- YTiAu₄ [P4/mmm]: r2SCAN dNN(Au–Au) 2.76 Å, dNN(Ti–Au) 2.83 Å, dNN(Y–Au) 2.99 Å
- C₈H₁₆O₄ [I4]: r²SCAN+rVV10 dNN(C–H) 1.09 Å, dNN(C–O) 1.42 Å
- triclinic KGdMo₂O₈: r2SCAN dNN(Mo–O) 1.72 Å, dNN(Gd–O) 2.31 Å, dNN(K–O) 2.64 Å
- Sc₂NiPt [P4/mmm]: r2SCAN dNN(Sc–Ni) 2.79 Å, dNN(Sc–Pt) 2.79 Å
- La₂RhAu₃Sn₄ [P4̄m2]: r2SCAN dNN(Au–Sn) 2.65 Å, dNN(Rh–Sn) 2.68 Å, dNN(La–Rh) 3.47 Å
- HoCdRhO4 [Imma]: r2SCAN dNN(Rh–O) 2.08 Å, dNN(Cd–O) 2.12 Å, dNN(Ho–O) 2.21 Å
- CrTiSe₃ [P2₁/m]: r2SCAN dNN(Cr–Se) 2.50 Å, dNN(Ti–Se) 2.50 Å
- KSe2Br4 [P1]: r²SCAN+rVV10 dNN(Se–Se) 2.25 Å, dNN(Se–Br) 2.41 Å, dNN(K–Br) 3.14 Å
- Ca₄ScGa₅ [P4/mmm]: r2SCAN dNN(Ga–Ga) 2.88 Å, dNN(Sc–Ga) 2.91 Å, dNN(Ca–Ga) 3.13 Å
- Y₃AgGa [Cmcm]: r2SCAN dNN(Y–Ag) 3.10 Å, dNN(Y–Ga) 3.11 Å
- PuVCl₅ [P2₁/m]: r²SCAN+U+rVV10 dNN(V–Cl) 2.49 Å, dNN(Pu–Cl) 2.69 Å
- HoInSe₂ [R3̄m]: r²SCAN+rVV10 dNN(Ho–Se) 2.84 Å, dNN(In–Se) 3.25 Å